Computed values

- LiYbAg2Sb2 in P-3m1, +3% biaxial strain in the (0001) plane: r²SCAN (remark: doubtful: the average over energy may be far from the value at the Fermi level itself, and can even change the other way) electronic density of states near the Fermi level (within about 0.2 eV) 1.022 states/eV per atom
- CuSnZn2O4 in Imm2, at 2 GPa: rev-vdW-DF2 electronic density of states near the Fermi level (within about 0.2 eV) 0.266 states/eV per atom